According to HSE12, a niobium atom occupying a molybdenum lattice site in molybdenum diphosphide (MoP2) (Cmc21, orthorhombic) (1/12 substitution) has a near-Fermi-level density of states (DOS, window half-width ≈ 0.4 eV) of 0.121 states/eV per atom.
At the BEEF-vdW level, a (11-20)-oriented surface of Ir3Co (R-3m, rhombohedral) (8.0 Å slab) shows an electron work function of 4.99 eV.
According to HSE12s, a (10-10)-oriented surface of Ti6ZnAs2 (P-62m, hexagonal) (11.9 Å slab) has a calculated band-gap energy of 0.00 eV.
At the PET-OMat-S+D3(BJ) (machine-learned potential) level, a neutral vacancy on the gallium sublattice (site 3 of 6) in Ga6AlSb7 (P1, triclinic) (28-atom simulation cell, with respect to the elemental phases) shows a formation enthalpy of 1.87 eV.
At the AM05 level, a neutral vacancy on the carbon sublattice in YAlCO (P63mc, hexagonal) (32-atom simulation cell, with respect to the elemental phases) (remark: doubtful: it includes the strain energy of another functional's geometry) shows a formation enthalpy of 2.18 eV.
According to hybrid DFT (HSE06), V6NiP (P3, trigonal) has a near-Fermi-level density of states (DOS, window half-width ≈ 0.4 eV) of 0.721 states/eV per atom.
According to AM05, the (100) surface of PtAl3 (Pnma) (13.7 Å film) has an electron work function of 4.11 eV.
At the HSE12 level, As substituting for Te (6-fold site) in Rb2SnTe5 (Fmmm) (1 in 20) shows a calculated widest gap in the density of states around E_F of 0.957 eV, a calculated E_gap (HOMO-LUMO) of 0.957 eV, a total spin moment m_s of the cell of 1 Bohr magnetons and a maximum site-projected spin moment of 0.312 Bohr magnetons.
At the MS1 level, Rb2MnI6 (Fm-3m, cubic) (remark: doubtful: the moment doesn't fit the electron count, so bands are partly filled on this k-mesh) shows a maximum site-projected spin moment of 3.494 Bohr magnetons.
According to SG4, the neutral selenium self-interstitial in RbAg3Se2 (C2/m, monoclinic) (36-atom simulation cell, with respect to the elemental phases) (remark: doubtful: it includes the strain energy of another functional's geometry) has a formation enthalpy of 0.89 eV.
According to DFT (r2SCAN), a neutral vacancy on the nitrogen sublattice (next to 5 Mo and 1 Ti) in Ti5Mo3N4 (Pmm2, orthorhombic) (simulation box of 24 atoms) has a near-Fermi-level density of states (DOS, window half-width ≈ 0.4 eV) of 0.607 states/eV per atom.
According to r2SCAN+D4, a (110)-oriented surface of Sr5MgIn4 (P4/mmm, tetragonal) (11.4 Å slab) has an electron work function of 2.87 eV.
According to hybrid DFT (HSE06), the (010) surface of LiLa2ReO6 (P21/c) (8.5 Å film) has a magnetic moment per atom of 0.20 μB per atom.
At the hybrid DFT (HSE06) level, C14 ZrV2 shows a near-Fermi-level density of states (DOS, window half-width ≈ 0.4 eV) of 1.311 states/eV per atom.
At the MS0 level, Sc2Zr2Fe2Si3Ge (Cm, monoclinic) shows a near-Fermi-level density of states (DOS, window half-width ≈ 0.4 eV) of 0.604 states/eV per atom.
At the rev-vdW-DF2 level, an arsenic atom occupying a selenium lattice site (site 1 of 4) in 6R-tantalum diselenide (1/16 substitution) (remark: doubtful: it includes the strain energy of another functional's geometry) shows a substitution energy E_sub of 1.08 eV.
According to DFT (r2SCAN), Ti2Pd3 (C2/m, monoclinic) has a near-Fermi-level density of states (DOS, window half-width ≈ 0.4 eV) of 0.789 states/eV per atom.
According to r2SCAN+SOC, the neutral aluminum self-interstitial in CaRhAl11 (P-1, triclinic) (simulation box of 26 atoms) has a near-Fermi-level density of states (DOS, window half-width ≈ 0.4 eV) of 0.367 states/eV per atom.
At the DFT (PBEsol) level, a (11-20)-oriented surface of CdHg3Se2Te2 (R3m, rhombohedral) (11.2 Å slab) shows a calculated band-gap energy of 0.50 eV.
According to DFT (LDA), a nickel atom occupying a cobalt lattice site in cubic Laves phase YbCo2 (1/16 substitution) (remark: 4f moments left out) has a near-Fermi-level density of states (DOS, window half-width ≈ 0.4 eV) of 1.387 states/eV per atom, a spin polarization P close to the Fermi level of -46.30 %, a total spin moment m_s of the cell of 12.21 Bohr magnetons and a maximum site-projected spin moment of 0.939 Bohr magnetons.
According to DFT (r2SCAN), a (100)-oriented surface of V3Mo (Immm, orthorhombic) (9.0 Å slab) has an electron work function of 3.87 eV.
According to sX-LDA, a (100) film of BaZrN2 (about 10 Å thick, with calcium in place of the outermost barium) has a calculated lowest direct band-gap energy E_dir of 1.764 eV.
At the DFT (r2SCAN) level, the (11-20) surface of Cs2KI3 (P-3m1) (7.9 Å film) shows a CBM depth below vacuum of 1.29 eV.
According to optB88-vdW, RuSn2 (I4/mcm, tetragonal) has a near-Fermi-level density of states (DOS, window half-width ≈ 0.4 eV) of 0.653 states/eV per atom.